First-principles data

| crystal | space group | theory | result |
|---|---|---|---|
| Mg2Hf3TiCo2Ni4Sb6 | P3m1 | DFT (r2SCAN) | mass per unit volume 8.71 g/cm^3; energy above the convex hull of competing phases 17 meV per atom; cohesive energy E_c 4.56 eV/atom |
| Mg4Te3Se | P-4m2 | r²SCAN+rVV10 | mass per unit volume 3.70 g/cm^3; energy above the convex hull of competing phases 19 meV per atom; cohesive energy E_c 3.31 eV/atom |
| Y₂ScIrS₆ | #14 | DFT (r2SCAN) | mass per unit volume 5.07 g/cm^3; energy above the convex hull of competing phases 72 meV per atom; cohesive energy E_c 5.52 eV/atom |
| Ca7Ti3Ta5N15 | P2/m | DFT (r2SCAN) | mass per unit volume 7.26 g/cm^3; cohesive energy E_c 6.20 eV/atom; total DOS at the Fermi energy 0.266 per eV per atom |